Q: What does PBEsol give for SrC2-II in C2/c, monoclinic?
A: The average nearest-neighbor distance at the 10-coordinate Sr site is 2.931 Å.

Task: estimate the r2SCAN result for CuSnSrSe3 in P2_1/m, monoclinic.
Answer: average nearest-neighbor distance at the 10-coordinate Sr site 3.300 Å